First-principles data

Calculations on Al8Ru3Fe (No. 71) with LDA yield a density of states within about 0.4 eV of the Fermi level of 0.263 states/eV per atom and an energy of mixing from RuAl2 and FeAl2 in the I4/mmm structure of 12.08 meV/atom.
Calculations on TiZrHfN3 (No. 186) with LAK yield a density of states within about 0.4 eV of the Fermi level of 0.307 states/eV per atom.